First-principles data

crystal & space group & case & functional & result \\
\hline
triclinic DyPSe₃S & P-1 & small hole polaron & r²SCAN+rVV10 & trapping energy E$_{trap}$ 0.25 eV; level position above the VBM 0.82 eV; strain energy of the distorted lattice 0.57 eV \\
PbUO2(SeO3)2 & Pmc21 & self-trapped electron & r2SCAN meta-GGA & trapping energy E$_{trap}$ 0.74 eV; level depth from the CBM (E$_{CBM}$ − E) 1.44 eV; strain energy of the distorted lattice 0.70 eV; hopping barrier 0.25 eV \\
ordered Ba$_{0.5}$Sr$_{0.5}$O & R$\bar{3}$m, No. 166 & self-trapped hole polaron & r2SCAN meta-GGA & trapping energy E$_{trap}$ 0.42 eV; level position above the VBM 1.57 eV; strain energy of the distorted lattice 1.15 eV \\
vanadium pentoxide & Cc, No. 9 & excess electron self-trapped as a small polaron & r2SCAN meta-GGA & trapping energy E$_{trap}$ 0.19 eV; level depth from the CBM (E$_{CBM}$ − E) 0.72 eV; strain energy of the distorted lattice 0.53 eV \\